According to HSE06+SOC, electrons in Ca3Ga2O6 (I4/mmm) has a Seebeck coefficient at 600 K (doping 1e+18 per cm³) of -490 μV/K, a Seebeck coefficient at 600 K (doping 1e+19 per cm³) of -295 μV/K and a Seebeck coefficient at 600 K (doping 1e+20 per cm³) of -126 μV/K.